Simulation summary

We ran B3LYP-D4/C-PCM with 12 explicit outer waters on [Ce(C6H5O7)(OH)(H2O)4] in aqueous solution (square antiprismatic, singlet, ligand bound by 1 alcohol O and 2 carboxyl O, protonated at carboxyl O; ligand, in any protonation state: citrate) and found that its mean Ce–O(alcohol) bond length is 2.179 Å, its average distance from cerium to the coordinated carboxyl oxygen is 2.400 Å, its average Ce–OH bond length is 2.212 Å, its mean Ce–O(aqua) distance is 2.542 Å, its number of solute–outer water hydrogen bonds with the solute as donor is 7 and its number of HOH···solute hydrogen bonds from the outer waters is 8.